{"compound": "monoclinic PtSnS3Se", "space_group": "Cm", "system": "+1% axial strain in the [001] direction", "method": "r2SCAN+D3(BJ)", "lowest q = 0 optical phonon frequency ν_opt (minus sign if imaginary) [cm^-1]": 93.57}
{"compound": "tetragonal HgPtTi", "space_group": "P4/nmm", "method": "PBEsol", "lowest q = 0 optical phonon frequency ν_opt (minus sign if imaginary) [cm^-1]": 49.05}
{"compound": "orthorhombic HgAg2SiSe4", "space_group": "Pmn21", "method": "MACE-MPA-0 (machine-learned potential)", "lowest q = 0 optical phonon frequency ν_opt (minus sign if imaginary) [cm^-1]": 20.84}
{"compound": "tetragonal PtSrGe3", "space_group": "I4mm", "system": "at 5 GPa", "method": "SevenNet-0 (machine-learned potential)", "lowest q = 0 optical phonon frequency ν_opt (minus sign if imaginary) [cm^-1]": 53.63}
{"compound": "trigonal MoTiSi2C4", "space_group": "P3m1", "method": "HSE06", "lowest q = 0 optical phonon frequency ν_opt (minus sign if imaginary) [cm^-1]": 107.8}
{"compound": "monoclinic ordered Ba0.5Sr0.5MoO4", "space_group": "Pm", "system": "under biaxial strain of -0.8% in the (100) plane", "method": "PBEsol", "lowest q = 0 optical phonon frequency ν_opt (minus sign if imaginary) [cm^-1]": 43.28}
{"compound": "phi-AgIn2", "space_group": "I4/mcm", "method": "PBEsol", "lowest q = 0 optical phonon frequency ν_opt (minus sign if imaginary) [cm^-1]": 51.71}
{"compound": "cubic InAgCa2", "space_group": "Fm-3m", "method": "PBEsol", "lowest q = 0 optical phonon frequency ν_opt (minus sign if imaginary) [cm^-1]": 56.38, "λ": 0.436, "electronic MFP λe (T = 300 K) [nm]": 6.642}
{"compound": "HfTiNb8", "space_group": "Cmmm", "system": "+4.5% biaxial strain in the (010) plane", "method": "PET-MAD-S 1.6 (machine-learned potential)", "lowest q = 0 optical phonon frequency ν_opt (minus sign if imaginary) [cm^-1]": 36.86}
{"compound": "rhombohedral ZrBaP2", "space_group": "R-3m", "method": "PET-OMAD-S (machine-learned potential)", "lowest q = 0 optical phonon frequency ν_opt (minus sign if imaginary) [cm^-1]": 96.11}
{"compound": "Mn3Zn2Al", "space_group": "Cmmm", "method": "r2SCAN", "lowest q = 0 optical phonon frequency ν_opt (minus sign if imaginary) [cm^-1]": 145.1}
{"compound": "orthorhombic ordered Mg0.2Cd0.4Hg0.4Te", "space_group": "Imm2", "method": "PBEsol", "lowest q = 0 optical phonon frequency ν_opt (minus sign if imaginary) [cm^-1]": 20.10, "isotopically pure lattice thermal conductivity κ_pure at 300 K, averaged over x, y and z [W/(m K)]": 1.345}
{"compound": "cubic MgCuRhSc", "space_group": "F-43m", "method": "HSE06", "lowest q = 0 optical phonon frequency ν_opt (minus sign if imaginary) [cm^-1]": 111.9}
{"compound": "tetragonal Ti2BiKO6", "space_group": "P4mm", "method": "PBEsol", "lowest q = 0 optical phonon frequency ν_opt (minus sign if imaginary) [cm^-1]": 59.75, "average high-frequency dielectric constant": 6.081, "isotropically averaged refractive index n(λ → ∞)": 2.466}
{"compound": "kesterite-type SnZnCu2S4", "system": "under biaxial strain of +2.4% in the (001) plane", "method": "PBEsol", "lowest q = 0 optical phonon frequency ν_opt (minus sign if imaginary) [cm^-1]": 75.68}
{"compound": "PbSe2", "space_group": "I4/mcm", "system": "at 0.5 GPa", "method": "SOGGA", "lowest q = 0 optical phonon frequency ν_opt (minus sign if imaginary) [cm^-1]": -51.95}
{"compound": "orthorhombic LaYSi2", "space_group": "Amm2", "method": "HSE06", "lowest q = 0 optical phonon frequency ν_opt (minus sign if imaginary) [cm^-1]": 135.3}
{"compound": "rhombohedral SnCa3Sr3S8", "space_group": "R-3m", "method": "PET-OMAD-S (machine-learned potential)", "lowest q = 0 optical phonon frequency ν_opt (minus sign if imaginary) [cm^-1]": 71.25}
{"compound": "orthorhombic RuMn5", "space_group": "Cmmm", "method": "SevenNet-0 (machine-learned potential)", "remark": "doubtful: it relaxed to a cell whose proportions differ from the given one's by over 8%", "lowest q = 0 optical phonon frequency ν_opt (minus sign if imaginary) [cm^-1]": 101.8}
{"compound": "tetragonal Cu8Mn", "space_group": "I4/mmm", "system": "at the lattice parameters of MnPt8", "method": "r2SCAN", "lowest q = 0 optical phonon frequency ν_opt (minus sign if imaginary) [cm^-1]": 67.44}
{"compound": "BaHfSb2", "space_group": "R-3m", "method": "PBEsol", "lowest q = 0 optical phonon frequency ν_opt (minus sign if imaginary) [cm^-1]": 79.51}
{"compound": "monoclinic V2WC3", "space_group": "Cm", "method": "PBEsol", "lowest q = 0 optical phonon frequency ν_opt (minus sign if imaginary) [cm^-1]": 189.1, "λ": 0.860, "electronic MFP λe (T = 300 K) [nm]": 1.875}
{"compound": "tetragonal Al2PtNi", "space_group": "P4/mmm", "method": "optB88-vdW", "lowest q = 0 optical phonon frequency ν_opt (minus sign if imaginary) [cm^-1]": 77.64}
{"compound": "trigonal MgSr2BaSi2O8", "space_group": "P-3m1", "system": "at the lattice parameters of BaCa2MgSi2O8", "method": "SevenNet-l3i5 (machine-learned potential)", "lowest q = 0 optical phonon frequency ν_opt (minus sign if imaginary) [cm^-1]": 65.86}